r2SCAN+D3(BJ)-ATM gives Ag substituting for Hg in HgZn2S2Se (P3m1) (1 in 4) a ΔE_sub of 0.7 eV.
HSE06 predicts that Pt-site W in NiAs-type PtSn (P63/mmc) (substitution level 1/16) (remark: doubtful: it includes the strain energy of another functional's geometry) has a ΔE_sub of 3.9 eV.
GAM predicts that Al-site Sn (site 1 of 5) in trigonal ordered W0.5Mo0.5Al5 (P312) (substitution level 1/30) has a ΔE_sub of 1.2 eV.
r2SCAN gives S-site As in tetragonal Ag2CuSbS4 (I-42m) (substitution level 1/16) a ΔE_sub of 1.1 eV.
AM05 gives Pd-site Al in orthorhombic Pd2B (Pnnm) (substitution level 1/16) (remark: doubtful: it includes the strain energy of another functional's geometry) a ΔE_sub of 0.8 eV.
BLYP+D3(BJ) predicts that Se-site Te in cubic ordered Mg0.75Zn0.25Se (P-43m) (substitution level 1/16) (remark: doubtful: it includes the strain energy of another functional's geometry) has a ΔE_sub of 1.0 eV.
SevenNet-0 (machine-learned potential) gives Ni substituting for Hg in stannite Cu2HgGeS4 (I-42m) (1 in 4) a ΔE_sub of -0.1 eV.
HSE06 gives As-site Al in tetragonal SrIr2As2 (I4/mmm) (substitution level 1/10) a ΔE_sub of -0.4 eV.